| Formula | Space group | Case | Functional | Remark | Result |
|---|---|---|---|---|---|
| NbMo3Fe8 | P3m1 | - | r2SCAN + SOC | - | orbital moments (spins along c, Nb) 0.002 μB; orbital moments (spins along a, Nb) -0.001 μB |
| orthorhombic Pt2AuZn6 | Immm | - | r2SCAN | - | field gradient Vzz (Pt) 12.0 ×10²¹ V/m²; field gradient's asymmetry (Pt) 0.27; field gradient Vzz (Au) 13.8 ×10²¹ V/m²; field gradient's asymmetry (Au) 0.03; quadrupole coupling size (Au) 182 MHz; highest NQR line (Au) 91.0 MHz |
| roterbärite (BiCuPdSe3) | - | Cu-on-Pd antisite | HSE06 | - | transition level above valence band (+1/0) 0.35 eV; transition level below conduction band (+1/0) 0.65 eV; transition level above valence band (0/-1) 0.84 eV; transition level below conduction band (0/-1) 0.16 eV |
| Cs2HgZn2Cl6 | P-1 | - | r2SCAN+rVV10 | - | field gradient Vzz (Hg) -5.26 ×10²¹ V/m²; field gradient's asymmetry (Hg) 0.07 |
| As2Se3 | P-3m1 | - | r2SCAN + SOC | The undoped crystal's own electrons and holes change the coefficient by 10 μV/K or more up to 10¹⁸ per cm³ at 600 K and up to 10¹⁹ at 900 K, and the second set's often at heavier doping and lower temperature too. Those values, of which some even have their sign reversed, hang on the gap, and on giving electrons and holes the same relaxation time. r2SCAN usually makes a gap too narrow. HSE06 gives these bands a gap of 0.83 eV | undoped Seebeck coefficient with scattering by density of states (300 K) -975 μV/K |
| Ba2TiSnO6 | Fm-3m | Nb on Ti's site, in the growth that favours it most | r2SCAN with HSE06 band edges | further charges may be stable | formation energy with Fermi level at valence band top (charge +1) -2.99 eV |
| VRh3 on InAlAs2(001) | - | - | r2SCAN | - | interface energy 0.73 J/m² |
| BiCuPtS3 | P212121 | - | GW (G0W0@r2SCAN) | - | calculated band gap 1.05 eV |
| Mo2NiIr | Pmm2 | - | r2SCAN | - | elastic constant (C11) 530 GPa; elastic constant (C12) 169 GPa; elastic constant (C13) 181 GPa; elastic constant (C22) 537 GPa; elastic constant (C23) 186 GPa; elastic constant (C33) 491 GPa |
| Cd5TeS4 | I-4m2 | interstitial S | r2SCAN+rVV10 with HSE06 band edges | further charges may be stable | transition level above valence band (+2/0) 0.23 eV; transition level below conduction band (+2/0) 1.15 eV |
| monoclinic Cd3O2S | Cc | O vacancy, 4a position (0.41, 0.26, 0.64), optimal growth conditions for forming this defect | r2SCAN with HSE06 band edges | further charges may be stable | formation energy with Fermi level in mid gap -0.83 eV |
| Ag4AuF | P4/mmm | - | r2SCAN | - | daylight through a 10 nm film 54 % |
| α-quartz silicon(IV) oxide | P3221 | N–F complex (N_O–F_O) | HSE06 | F_O–N_O(0) is lower with its parts further apart; the host may rearrange around F_O(0) | binding energy (positive if they attract) (between neutral defects) 3.29 eV |
| Ta4AuGaC2 | P-6m2 | - | r2SCAN | - | field gradient Vzz (C) 0.07 ×10²¹ V/m² |
| tetragonal Rb2AuBr5 | I4mm | 197Au Mössbauer spectroscopy | r2SCAN+rVV10 | - | quadrupole splitting (Au) -0.32 mm/s; field gradient Vzz (Au) -3.04 ×10²¹ V/m²; field gradient's asymmetry (Au) 0.00 |
| a-Zr33.33O66.67 (at.%) | - | O vacancy | HSE06 | this method failed its lab check; a learned potential made the glass | standard deviation over sites of the transition level above valence band (+1/0) 0.23 eV; standard deviation over sites of the transition level above valence band (0/-1) 0.21 eV |